Computed values

Within HSE06, Ca2BeP2 (space group I-42d) is found to have a cell volume per atom of 19.7 Å³/atom. rhombohedral Cr3CuO6 (space group R3) was studied in r²SCAN+U, where its cell volume per atom equals 9.6 Å³/atom. orthorhombic Li2CN2 (space group Pnnm) was studied in r²SCAN+rVV10, where its crystal density equals 1.75 g cm⁻³ and its E_coh per atom equals 4.85 eV per atom. Measurements on Li2CN2 (tetragonal, I4/mmm) find a density of 1.51 g/cm³. Within r²SCAN+rVV10, cubic Ca3AsCl3 (space group Pm-3m) is found to have a crystal density of 2.68 g cm⁻³, an energy relative to the most stable decomposition products of -26 meV/atom and an E_coh per atom of 4.31 eV per atom. Within r2SCAN, NaMgH3 (space group Pnma) is found to have a calculated E_g^dir of 4.15 eV. Within r²SCAN+U, tetragonal Mn4CaO5 (space group I-4) is found to have a crystal density of 4.04 g cm⁻³ and an energy relative to the most stable decomposition products of 49 meV/atom. orthorhombic HfYbO3 (space group Pnma) was studied in PBE, where its magnetic moment per atom equals 0.00 Bohr magnetons per atom. ReRuSiP (space group Pmc21) was studied in r2SCAN, where its magnetic moment per atom equals 0.00 Bohr magnetons per atom. Within r²SCAN+rVV10, trigonal Zr2MgBaS6 (space group P-31m) is found to have a magnetic moment per atom of 0.00 Bohr magnetons per atom. Within r2SCAN, AlB2-type ZrB2 is found to have a magnetic moment per atom of 0.00 Bohr magnetons per atom. Within r²SCAN+U, Mn3HF5 (space group Pmn21) is found to have a ΔH_f of -2.44 eV per atom. Within r²SCAN+U, cubic ReFe3Sr4O12 (space group Im-3m) is found to have a crystal density of 6.06 g cm⁻³. monoclinic RuFe3Li2O8 (space group Cc) was studied in HSE06, where its calculated E_g^dir equals 2.12 eV and its crystal density equals 4.76 g cm⁻³. Li2WO4·H2O (space group P2/c) was studied in r²SCAN+rVV10, where its magnetic moment per atom equals 0.00 Bohr magnetons per atom. Within r2SCAN, cubic Be6Ir7U4 (space group Im-3m) is found to have a ΔH_f of -0.48 eV per atom. Within HSE06, Te15Br2Cl2 (space group C2) is found to have a calculated energy band gap of 1.04 eV. Within r²SCAN+U, tetragonal Ni2ZnO4 (space group P4_122) is found to have a magnetic moment per atom of 0.29 Bohr magnetons per atom. rhombohedral V4C3 (space group R-3m) was studied in PBE, where its crystal density equals 5.80 g cm⁻³, its energy relative to the most stable decomposition products equals 63 meV/atom, its E_coh per atom equals 6.93 eV per atom and its total DOS at the Fermi energy equals 0.44 per eV per atom. KAlSCl2 (space group Ima2) was studied in HSE06, where its calculated energy band gap equals 4.92 eV. tetragonal CuK3S2 (space group P4_2/mcm) was studied in HSEsol, where its cell volume per atom equals 29.2 Å³/atom. Within the learned potential PET-OMATPES, at its own relaxed structure and not DFT's, rhombohedral CrLaLi3N3 (space group R-3) is found to have a MLIP-relaxed volume of 11.28 Å³/atom, an E_f (MLIP energies, MLIP-relaxed geometries) of -0.943 eV per atom and a ΔE_MLIP vs. competing phases (all phases MLIP-relaxed) of 12 meV/atom. rhombohedral Ba4Na9O (space group R3) was studied in r2SCAN, where its magnetic moment per atom equals 0.00 Bohr magnetons per atom. monoclinic BiBr (space group C2/m) was studied in r²SCAN+D4, where its cell volume per atom equals 35.5 Å³/atom. Within HSE06, rhombohedral Al3AsO6 (space group R-3) is found to have a calculated E_g^dir of 6.00 eV.